Calculated properties

Compound & Space group & System & Method & Remark & Result \\
\hline
CSi7 & Cm & (0 1 0) surface, film thickness 3.6 Å & WC & - & VBM depth below vacuum 5.10 eV \\
Mg2Ni3P & R-3m & - & DFT-PBE & - & DOS within ~0.4 eV of EF 0.479 states/eV per atom \\
alpha-BeO & - & Be-site Li, 12.5% Li doping, +2.4% biaxial strain in the (0001) plane & DFT-PBE & - & lattice parameter a 2.779 Å; c 4.457 Å; average bond length at the dopant site (4 nearest neighbors) 1.839 Å; change in cell volume per atom 2.035 % \\
Cu3Ni & Pm-3m & - & DFT-PBEsol & - & DOS within ~0.4 eV of EF 0.552 states/eV per atom \\
Bi2BrISe2 & Pmn2_1 & - & PET-OMAD-S (machine-learned potential) & - & Hill-averaged shear modulus GH 7.51 GPa; isotropic Young's modulus in the Voigt–Reuss–Hill (VRH) scheme 19.57 GPa; highest Gamma-point phonon wavenumber of the calculated cell 181.9 cm-1; isotropic Poisson ratio (VRH) 0.303; polycrystalline longitudinal sound velocity 1.943 km/s; transverse sound velocity vt of the polycrystalline aggregate 1.033 km/s \\
Al4As5Ga2P & P3m1 & neutral Al vacancy (site 4 of 4), 36-atom supercell, referenced to the pure elements & DFT-PBEsol & - & formation energy 3.85 eV \\
AlO3Y & R-3c & (11-20) surface, film thickness 5.3 Å & DFT-PBEsol & - & VBM depth below vacuum 6.39 eV \\
rock-salt SeSr & - & (1 1 0) surface, film thickness 15.4 Å & PET-OMat-S (machine-learned potential) & - & E_surf 0.70 J/m² \\
AlBa2Sb & Amm2 & (0 1 0) surface, film thickness 5.2 Å & DFT-PBE & - & VBM depth below vacuum 2.38 eV \\
K2S7Sb4 & C2/c & neutral Sb on the K site, 26-atom supercell, referenced to the pure elements & AM05 & doubtful: it includes the strain energy of another functional's geometry & formation energy 2.92 eV \\
AsB2N & P3m1 & - & DFT (LDA) & - & DOS within ~0.4 eV of EF 0.062 states/eV per atom; highest Gamma-point phonon wavenumber of the calculated cell 959.9 cm-1 \\
Al3As3GaP & Cm & (0 1 0) surface, film thickness 8.0 Å & PBEsol+D3(BJ) & - & VBM depth below vacuum 5.31 eV \\
Li2MgCd & Fm-3m & (110) surface, 7.1 Å film & DFT-PBE & - & vacuum work function 3.67 eV \\
In4Ga2As3Sb3 & Cm & - & DFT-PBE & - & average bond length from Ga to its 4 closest atoms 2.621 Å \\
CdO & P4_2/mnm & O-site F, 1-in-16 replacement & PBEsol+D3 & doubtful: it includes the strain energy of another functional's geometry & energy of substitution -1.26 eV \\
NbRu2Al & Fm-3m & neutral Al vacancy, 32-atom cell & DFT-r2SCAN & - & average outward relaxation of the first-neighbor shell around the defect 0.005 Å; largest displacement magnitude among host-lattice atoms 0.038 Å \\